Calculated properties

* RhPt2Bi4, slab model of the (001) surface, thickness t ≈ 12 Å (ordered-cell indices), As substitution at the outermost Bi sites: HSE06 work function 4.94 eV